First-principles data

When fluorine adatom on boron-precovered molybdenum (110) (23.2 × 10¹⁴ B atoms/cm²) (1.12 nm² surface supercell) is calculated with rev-vdW-DF2, the minimum adsorbate–surface F–B distance is 1.34 Å.
When fluorine adatom on boron-precovered rhodium (111) (23.8 × 10¹⁴ B atoms/cm²) (1.01 nm² surface supercell) is calculated with rev-vdW-DF2 (remark: the surface itself rearranges; the layer has a lower arrangement that the search missed), the minimum adsorbate–surface F–B distance is 1.32 Å.